According to DFT (PBEsol), a (101̄0)-oriented film of CrI₆LiRb₂ (thickness: approx. 14 Å, indexing: ordered cell, substitution: Br for outermost I) has a nearest-neighbor distance averaged over all atoms of 2.847 Å, a thickness between the outermost atoms of 10.72 Å and a distance from a substituted site to the nearest host atom in the film of 2.491 Å.
At the DFT (r2SCAN) level, Ru₃Ta(0001) surface (R3̄m, #166) (film thickness 8.8 Å) shows a nearest-neighbor distance averaged over all atoms of 2.575 Å, a z_max − z_min of the slab's atomic positions of 6.492 Å and a shortest interatomic distance d_min of 2.556 Å.
According to DFT (r2SCAN), the (11-20) surface of CaLaNi4Ge2 (P-6m2) (8.1 Å film) has a nearest-neighbor distance averaged over all atoms of 2.461 Å, a z_max − z_min of the slab's atomic positions of 6.796 Å and a shortest interatomic distance d_min of 2.333 Å.
At the DFT (r2SCAN) level, AuIn₂Pd₈(001) surface (Immm, #71) (film thickness 18.0 Å) shows a nearest-neighbor distance averaged over all atoms of 2.704 Å, a z_max − z_min of the slab's atomic positions of 16.78 Å and a shortest interatomic distance d_min of 2.652 Å.